Computed values

RuAl (Pm-3m), in biaxial tension in (111), equal strains in the plane, free along its normal
functional: DFT-r2SCAN
remark: run without spin, though a magnetic state lies lower at the highest stress; past the first instability in r2SCAN
dilatation (V − V0)/V0 at ε_biaxial = 10%: 16.0 %
dilatation (V − V0)/V0 at ε_biaxial = 12%: 19.6 %
dilatation (V − V0)/V0 at ε_biaxial = 14%: 23.3 %
dilatation (V − V0)/V0 at ε_biaxial = 16%: 27.0 %
dilatation (V − V0)/V0 at ε_biaxial = 18%: 30.8 %
dilatation (V − V0)/V0 at ε_biaxial = 20%: 34.7 %

Al (Fm-3m, #225), (001)[100] shear loading, all other σij = 0
functional: DFT-r2SCAN
relative volume change at 1.4% shear strain: 0.0 %
relative volume change at 3.5% shear strain: 0.1 %
relative volume change at 7% shear strain: 0.5 %
relative volume change at 10.5% shear strain: 1.2 %
relative volume change at 14% shear strain: 1.9 %

TiSi2 (Fddd, #70), C54-type structure, setting with b < a < c, [101] tensile loading, remaining stresses relaxed to zero
functional: DFT-r2SCAN
volume change at 1% tensile strain: 0.5 %
volume change at 2.5% tensile strain: 1.3 %
volume change at 5% tensile strain: 2.6 %
volume change at 7.5% tensile strain: 4.0 %
volume change at 10% tensile strain: 5.5 %
volume change at 12.5% tensile strain: 6.6 %

GaN (P63mc), wurtzite structure, in uniaxial strain normal to (10-10), lateral lattice held
functional: DFT-r2SCAN
volume change at 1.2% tensile strain: 1.2 %
volume change at 3% tensile strain: 3.0 %
volume change at 6% tensile strain: 6.0 %
volume change at 9% tensile strain: 9.0 %
volume change at 12% tensile strain: 12.0 %
volume change at 15% tensile strain: 15.0 %

Pd (Fm-3m, #225), (111)[1-10] shear loading, all other σij = 0
functional: DFT-r2SCAN
remark: a lower, probably false magnetic state was set aside
relative volume change at 1.4% shear strain: 0.0 %
relative volume change at 3.5% shear strain: 0.0 %
relative volume change at 7% shear strain: 0.1 %
relative volume change at 7.9% shear strain: 0.2 %
relative volume change at 8.8% shear strain: 0.2 %
relative volume change at 10.5% shear strain: 0.3 %

Ta (Im-3m, #229), tensile loading in the [211] direction, uniaxial stress state
functional: DFT-r2SCAN
volume change at 12.5% tensile strain: 3.4 %
volume change at 15% tensile strain: 4.1 %
volume change at 16.2% tensile strain: 4.3 %

TiN (Fm-3m, #225), one-dimensional strain normal to (111), laterally clamped
functional: DFT-r2SCAN
remark: past the first instability in r2SCAN
volume change at 15% tensile strain: 15.0 %
volume change at 18% tensile strain: 18.0 %
volume change at 21% tensile strain: 21.0 %
volume change at 24% tensile strain: 24.0 %
volume change at 27% tensile strain: 27.0 %
volume change at 30% tensile strain: 30.0 %

Si (Fd-3m), ordered alloy with C on 1 of 8 Si sites, neutral Si7C cell of symmetry P-43m, in tension along [111], other stresses relaxed
functional: DFT-r2SCAN
volume change at 1% tensile strain: 0.7 %
volume change at 2.5% tensile strain: 1.7 %
volume change at 5% tensile strain: 3.5 %
volume change at 7.5% tensile strain: 5.3 %
volume change at 10% tensile strain: 7.2 %
volume change at 11.8% tensile strain: 8.7 %

Ir (Fm-3m, #225), one-dimensional strain normal to (110), laterally clamped
functional: DFT-r2SCAN
remark: past the first instability in r2SCAN
volume change at 12% tensile strain: 12.0 %
volume change at 15% tensile strain: 15.0 %
volume change at 18% tensile strain: 18.0 %
volume change at 21% tensile strain: 21.0 %

Mo (Im-3m, #229), tensile axis [111], superimposed isotropic tension held at 2 GPa, remaining stresses relaxed, with the hydrostatically expanded crystal as the stress and strain reference
functional: DFT-r2SCAN
volume change at 15% tensile strain: 5.4 %
volume change at 17.5% tensile strain: 6.5 %
volume change at 20% tensile strain: 7.5 %

AlN (P63mc, #186), wurtzite phase, under pure shear stress on the (11-20) plane in the [0001] direction
functional: DFT-r2SCAN
remark: past the first instability in r2SCAN
relative volume change at 28% shear strain: -1.7 %
relative volume change at 31.5% shear strain: -2.9 %
relative volume change at 35% shear strain: -11.5 %

Cu (Fm-3m), under a constant hydrostatic pressure of 8 GPa, in tension along [100], other stresses relaxed, stress and strain counted from the hydrostatic state
functional: DFT-r2SCAN
remark: past the first instability in r2SCAN
volume change at 10% tensile strain: 2.7 %
volume change at 12.5% tensile strain: 3.8 %
volume change at 15% tensile strain: 5.0 %
volume change at 17.5% tensile strain: 6.4 %
volume change at 20% tensile strain: 7.8 %
volume change at 22.5% tensile strain: 9.2 %

Si3N4 (P63/m, #176), structure type β-Si3N4, tensile axis ∥ [0001], other σij = 0
functional: DFT-r2SCAN
volume change at 26.9% tensile strain: 8.7 %

Ge (Fd-3m, #227), (111) equi-biaxial tensile straining with free Poisson relaxation perpendicular to the plane
functional: DFT-r2SCAN
dilatation (V − V0)/V0 at ε_biaxial = 12%: 20.9 %
dilatation (V − V0)/V0 at ε_biaxial = 14%: 24.4 %
dilatation (V − V0)/V0 at ε_biaxial = 16%: 28.1 %
dilatation (V − V0)/V0 at ε_biaxial = 18%: 31.7 %
dilatation (V − V0)/V0 at ε_biaxial = 20%: 35.5 %
dilatation (V − V0)/V0 at ε_biaxial = 22%: 38.8 %

C (Fd-3m), in tension along [110], other stresses relaxed
functional: DFT-r2SCAN
volume change at 1% tensile strain: 0.9 %
volume change at 2.5% tensile strain: 2.2 %
volume change at 5% tensile strain: 4.4 %
volume change at 7.5% tensile strain: 6.6 %
volume change at 10% tensile strain: 8.7 %
volume change at 12.5% tensile strain: 10.9 %

WSi2 (I4/mmm), C11b structure, under a constant hydrostatic pressure of 4 GPa, in shear on (110) along [1-11], other stresses relaxed, stress and strain counted from the hydrostatic state
functional: DFT-r2SCAN
relative volume change at 1.4% shear strain: 0.0 %
relative volume change at 3.5% shear strain: 0.1 %
relative volume change at 7% shear strain: 0.3 %
relative volume change at 10.5% shear strain: 0.7 %
relative volume change at 14% shear strain: 1.2 %
relative volume change at 17.5% shear strain: 1.8 %

Pd2Al3 (P-3m1, #164), D513 structure, in tension along [0001], other stresses relaxed
functional: DFT-r2SCAN
volume change at 1% tensile strain: 0.5 %
volume change at 2.5% tensile strain: 1.2 %
volume change at 5% tensile strain: 2.4 %
volume change at 7.5% tensile strain: 3.4 %
volume change at 10% tensile strain: 4.4 %
volume change at 12.5% tensile strain: 5.2 %

In (I4/mmm, #139), body-centred tetragonal structure, in tension along [001], other stresses relaxed
functional: DFT-r2SCAN
remark: in r2SCAN the structure is unstable, or nearly so, even before it's strained
volume change at 30% tensile strain: 14.0 %
volume change at 32.5% tensile strain: 15.8 %
volume change at 35% tensile strain: 17.6 %
volume change at 37.5% tensile strain: 19.5 %
volume change at 40% tensile strain: 21.4 %
volume change at 42.5% tensile strain: 23.3 %

Nb (Im-3m, #229), tensile loading in the [100] direction, uniaxial stress state
functional: DFT-r2SCAN
remark: past the first instability in r2SCAN
volume change at 7.5% tensile strain: 2.6 %
volume change at 10% tensile strain: 3.6 %
volume change at 12.5% tensile strain: 4.5 %
volume change at 15% tensile strain: 5.2 %
volume change at 17.5% tensile strain: 6.0 %
volume change at 18.8% tensile strain: 6.1 %

NiSi (Pnma, #62), isostructural with MnP, axes chosen so that b < a < c, one-dimensional strain normal to (100), lateral dimensions held constant
functional: DFT-r2SCAN
volume change at 1.2% tensile strain: 1.2 %
volume change at 3% tensile strain: 3.0 %
volume change at 6% tensile strain: 6.0 %
volume change at 9% tensile strain: 9.0 %
volume change at 12% tensile strain: 12.0 %
volume change at 15% tensile strain: 15.0 %

SiC (P63mc, #186), 4H, uniaxial tensile stress along [0001]
functional: DFT-r2SCAN
volume change at 1% tensile strain: 0.8 %
volume change at 2.5% tensile strain: 2.1 %
volume change at 5% tensile strain: 4.5 %
volume change at 7.5% tensile strain: 6.7 %
volume change at 10% tensile strain: 9.1 %
volume change at 12.5% tensile strain: 11.6 %

Al2O3 (R-3c, #167), α-Al2O3 structure type, tensile axis ∥ [10-10], other σij = 0
functional: DFT-r2SCAN
volume change at 1% tensile strain: 0.5 %
volume change at 2.5% tensile strain: 1.3 %
volume change at 5% tensile strain: 2.7 %
volume change at 7.5% tensile strain: 4.1 %
volume change at 8.8% tensile strain: 4.8 %
volume change at 10% tensile strain: 5.5 %

Ga2O3 (C2/m, #12), isostructural with β-Ga2O3, a > c > b, 104° between a and c, [100] tensile strain under uniaxial stress conditions
functional: DFT-r2SCAN
volume change at 1% tensile strain: 0.4 %
volume change at 2.5% tensile strain: 0.9 %
volume change at 5% tensile strain: 2.0 %
volume change at 7.5% tensile strain: 3.1 %
volume change at 8.8% tensile strain: 3.7 %
volume change at 10% tensile strain: 4.5 %

CdTe (F-43m, #216), tensile loading in the [110] direction, uniaxial stress state
functional: DFT-r2SCAN
volume change at 15% tensile strain: 2.0 %
volume change at 17.5% tensile strain: 1.6 %
volume change at 20% tensile strain: 0.9 %
volume change at 22.5% tensile strain: -0.4 %
volume change at 23.8% tensile strain: -1.2 %
volume change at 25% tensile strain: -2.0 %